Calculated properties

compound	space group	case	theory	remark	result
aqueous cleavage of the Si-O bond of Si(OH)2-O in the ring Si(OH)2O(SiH2O) (a cluster model of strained SiO2) by acid hydrolysis with H3O⁺	-	3 additional explicit H₂O, etchant at 1 mol L⁻¹, associative reaction path	ωB97M-V/SMD//B3LYP-D4	this method missed its lab check; probably too high, as the hydronium must stay beside the bond	product complex (PC) electronic energy relative to infinitely separated reactants -126.8 kJ mol⁻¹
the product complex of the gas-phase silylation Al(CH3CH(CH3)O)(CH3)2 + Si2H6 → Al(CH3CH(CH3)O)(SiH3)(CH3) + SiH3CH3	-	singlet	r2SCAN-D4//ωB97X-D3(BJ)	not checked against measurements	enthalpy change from the free reactants at 298 K -25.9 kJ mol⁻¹
Ba-doped m-HfO$_{2}$ (P21/c), 3.12 cat% Ba, with 1.56% compensating O vacancies	-	polar-phase (111) in-plane lattice, ε$_{∥}$ = -1%, this phase in its lowest-energy epitaxial orientation, single quasirandom Hf$_{31}$BaO$_{63}$ supercell	PBEsol	not checked against measurements	energy difference from the polar Pca2_1 film, E − E$_{film}$(Pca2_1) 29.9 meV per formula unit
oxygen-deficient ferroelectric o-phase ZrO$_{2}$ (Pca2_1), uncompensated, O-site vacancy fraction 6.25%	-	0 GPa, relaxed Zr$_{32}$O$_{60}$ supercell, single domain, 1-axis on the long axis, 3-axis on the polarization vector as defined from cubic fluorite	PBEsol	not checked against measurements	piezoelectric coefficient e$_{33}$ -2.34 C/m²; piezoelectric coefficient e$_{31}$ -1.20 C/m²; piezoelectric coefficient e$_{32}$ -1.64 C/m²; piezoelectric coefficient e$_{15}$ -0.20 C/m²; piezoelectric coefficient e$_{24}$ 0.72 C/m²
interstitial oxygen in amorphous InGaZnO$_{4}$ quenched at 3 K/ps	-	at a site where it rests at charge 0 as a peroxide ion, with O bonded to In at 2.19 Å, In at 2.22 Å, Zn at 2.26 Å, and O bonded to Ga at 2.10 Å, Zn at 2.11 Å, Fermi level at the conduction band minimum, against ½O2	HISS	a learned potential made the glass; not checked against measurements, and a related check on crystals missed; a single hole may be bound too weakly; one site in one model	defect formation energy E^f[X^q] for q = -1 -0.24 eV
the gas-phase dissociation AsH2(NEt2)⁺ → AsH2⁺ + NEt2	-	-	ωB97M-V//ωB97X-D3(BJ)	not checked against measurements; the ion is at best metastable	ΔE$_{diss}$(0 K) 3.95 eV
AlN(11-20) surface without adsorbates	-	reaction In (adatom) + Al (top layer) → In (top layer) + Al (adatom) (an adatom's exchange into the top layer), 1.07 nm² surface cell	RPBE//r2SCAN+rVV10	not checked against measurements	ΔE$_{rxn}$ 3.20 eV; best-site reaction energy to the product, among the sites sampled 2.81 eV
Li$_{2}$Tl	No. 63	structure optimized with r2SCAN, axes chosen so that b > c > a	r2SCAN + Boltzmann transport with a constant mean free path	this method missed its lab check	ordinary Hall coefficient R$_{0}$ at 295 K in a weak field parallel to a (negative for electron-like carriers) 2.62 ×10⁻¹⁰ m³/C; normal Hall coefficient at 295 K (low field along b, negative for n-type conduction) 1.82 ×10⁻¹⁰ m³/C; low-field ordinary R$_{H}$ (295 K, H ∥ c) 0.960 ×10⁻¹⁰ m³/C; low-field ordinary Hall constant at 295 K, averaged over field directions (positive if hole-like) 1.80 ×10⁻¹⁰ m³/C
rutile cell of 16 TiO$_{2}$ formula units with 2 Ti replaced with Al and 1 O atom removed	-	film orientation: (101), in-plane lattice: clamped to SnO$_{2}$, space group: P1, configuration: lowest in energy found	DD-PBE0 on r2SCAN+rVV10 geometries	not checked against measurements; the rutile cell can't hold a distortion that may lower it; for one orientation of the dopants	calculated band-gap energy 3.63 eV
wurtzite gallium(III) nitride	-	$\mathrm{O_{N}}$, q = +1	r²SCAN	-	O–Ga distance to the 3 nearest Ga neighbors 2.03 Å; longitudinal force constant Φ$_{L}$(O–Ga) for the 3 Ga atoms nearest to O 2.5 eV/Å²; O–Ga distance (4th nearest Ga atom) 2.05 Å; spring constant along the line from oxygen to the 4th closest gallium atom 2.3 eV/Å²
NH(a) → H(a) + N(a) dissociation step on the Al/Co-terminated CoAl(110) facet	-	-	rev-vdW-DF2	this method missed its lab check	activation energy (E$_{a}$) relative to the adsorbed reactant state 1.39 eV
HfO$_{2}$/Si(001)	-	O atom (bonded to 3 Hf at 2.01 to 2.13 Å; 0.1 Å from the defect's centre; 4.3 Å into the amorphous HfO2 from the interface) at an O vacancy (charge +2; 4.2 Å into the amorphous HfO2 from the interface) in a stack	HSE06 ΔSCF	atoms' shifts narrowly missed their lab check; one small model of the interface; includes a wider rearrangement of the stack; atoms move off their sites; the defect has rebonded away from its first site; not converged with the cell's size	O 1s CLS vs. the same atom with the defect absent 0.44 eV
(110) NiF$_{2}$	-	reaction Ni(CH3)* + F* + Al(CH3)3(g) → Ni(CH3)2* + AlF(CH3)2(g) at a top Ni atom (originally bonded to 5 F), 1.20 nm² surface cell	rev-vdW-DF2//r2SCAN+rVV10	not checked against measurements; includes a rearrangement of the surface	reaction energy of ligand uptake -1.09 eV
SiClBr$_{2}$⁻ + I dissociation channel of electron attachment to an isolated SiClBr$_{2}$I molecule	-	-	B2GP-PLYP-D3(BJ)//ωB97X-D3(BJ)	not checked against measurements	thermochemical threshold at 0 K 0.00 eV
gaseous iodomethane (CH3I)	-	C atom (bonded to 3 H and I), single molecule in vacuum	r2SCAN ΔSCF on r2SCAN+rVV10 geometries	-	C 1s binding energy (referenced to the vacuum level, calibrated to one measured line) 291.66 eV; C 1s binding energy shift relative to C bonded to 4 H in gas-phase CH$_{4}$ 0.82 eV; C 1s CLS in the initial-state approximation, relative to C bonded to 4 H in an isolated CH$_{4}$ molecule 1.86 eV; final-state component ΔE$_{final}$ of the C 1s shift from C bonded to 4 H in CH$_{4}$ gas -1.04 eV
vapor-phase conversion of TiI₄ and Si₂H₆ into TiHI₃ and SiH₃SiH₂I by exchange of ligands	-	-	CCSD(T)//ωB97X-D3(BJ)	not checked against measurements	ΔH$_{rxn}$ at 298 K 101.3 kJ mol⁻¹
bare NiSi(010), in the setting Pnma, whose b is the shortest axis	-	C atom (bonded to 2 O, and to Si of the surface) of intact adsorbed CO2, coverage 0.89 per nm²	RPBE ΔSCF on r2SCAN+rVV10 geometries	not checked against measurements; the thin slab distorts; the surface is metastable, as it has a lower form	work-function-corrected C 1s binding energy shift vs. C with 2 bonded O neighbours in CO$_{2}$ vapour (Φ of the adsorbate-free surface added) -6.22 eV
hydroxylated m-HfO$_{2}$(-111) slab with 2.3 singly coordinated and 2.3 bridge-bonded OH groups per nm² of surface	-	F atom (bonded to 3 Hf of the surface) of reacted NF3 (split into FN (on O) and 2 × F (on Hf)), areal coverage of 0.76 per square nanometer	PBEsol ΔSCF on r2SCAN+rVV10 geometries	not checked against measurements; other products may be lower	E$_{B}$(F 1s) − E$_{B}$(F 1s, F bonded to N in NF$_{3}$ gas) -4.22 eV
amorphous TiO2 with 4.1 OH per nm²	-	bis(ethylcyclopentadienyl)ruthenium adsorbed on a full inhibitor layer of trimethoxy(propyl)silane (bound by Si(nPr)(OMe)3 + H* → SiC5H13O2* + CH4O; 2.0 per nm²), less one molecule per cell,, 1.46 nm² cell, gas at 10 Pa	transition-state theory on rev-vdW-DF2//r2SCAN+rVV10	not checked against measurements; one patch of a glass that a learned potential made; with estimated vibrations	log10 θ$_{eq}$ of the intact molecule at 250 °C, neglecting reactions -7.1
a-Ta$_{2}$O$_{5}$ slab with 4.7 surface OH per nm²	-	full inhibitor layer of (dimethylamino)trimethylsilane (bound by SiMe3(NMe2) + H* → SiC3H9* + C2H7N), 3.9 molecules per nm² in a 1.27 nm² surface cell	rev-vdW-DF2//r2SCAN+rVV10	r2SCAN+rVV10 missed its lab check on layers' densities and losses; one patch of a glass that a learned potential made; the slab has a lower form	reaction energy per molecule, averaged over the layer -0.91 eV; ΔE$_{rxn}$ for re-adsorbing the most weakly bound molecule -0.63 eV
Gd-doped polar orthorhombic ZrO$_{2}$ (Pca2₁) with Gd on 6.25% of cation sites and charge-compensating vacancies on 1.56% of O sites	-	(111) epitaxial film, biaxial strain of +1%, alloy modelled by one Zr$_{30}$Gd$_{2}$O$_{63}$ SQS, spatially uniform switching by oxygen transit through the metal planes, via Pbcm	PBEsol	not checked against measurements	ΔE$_{sw}$ (switching barrier) 153.4 meV per formula unit; energy of the switched state relative to the initial state, with the dopant sites unchanged 7.0 meV per formula unit; spontaneous polarisation along c, taken as half the switched charge 68.6 μC/cm²
α-cristobalite SiO$_{2}$(101) surface with 4.9 single silanol groups per nm²	-	band of the O-H stretch of weakly hydrogen-bonded OH bonded to Si (the higher in wavenumber of 2 such; one mode per cell) at the reacting site before the step Hf-O-H* + ZrCl4 → Hf-O-ZrCl3* + HCl (earlier: HfCl4 binds at O-H and loses Cl as HCl, then H2O replaces the grafted group's Cl with OH, releasing HCl (three times)), cell area 1.6 nm²	PBEsol	such values missed their lab check in r2SCAN+rVV10	harmonic frequency ω 3590 cm^-1
bare Si(100), with buckled dimers (p(2×2)) versus amorphous Si2N2O with 1.7 NH2, 3.4 OH and 3.4 NH per nm²	-	initial uptake of (tert-butyl)phosphine with no inhibitor, precursor gas at 10 Pa	transition-state theory on HSE06-D3(BJ)//r2SCAN+rVV10 (no better than guessing on published processes)	r2SCAN+rVV10 missed its lab check on sticking probabilities; first steps on ideal surfaces, not a film's selectivity; one patch of a glass that a learned potential made; the slab has a lower form; this approach missed its lab check on selectivity; uptake on bare Si may be too low	base-10 logarithm of the relative uptake rate on bare silicon versus Si$_{2}$N$_{2}$O at 400 °C 14.0
Sc substituting for Al paired with O substituting for N at the 180° domain wall on (21-30) in wurtzite AlN	-	IDB* with kinks 2.5 u.c. apart, migration step = shift of the existing kinks, q = +1, r$_{1}$ = (0.333, 0.667, 0), r$_{2}$ = (-0.333, 0.333, 0) (fractional, nonpolar parent cell), A$_{wall}$ = 82 Å² per defect	r2SCAN+rVV10	not checked against measurements; uncorrected for its images' field, which can attract the wall	binding energy of the defect to the domain wall, positive for attraction 0.185 eV; unsigned energy difference of the defect between the two domains 0.000 eV